We ran SevenNet-0 (machine-learned potential) on Mo2NiPt in P2/m, #10 (superlattice with a 2 + 2 repeat) and found that its bulk modulus is 239 GPa. We ran PET-OMat-S (machine-learned potential) on ordered ZnTe0.25S0.25Se0.5 in I-4, #82 (superlattice with a 1 + 1 repeat) and found that its bulk modulus is 54 GPa.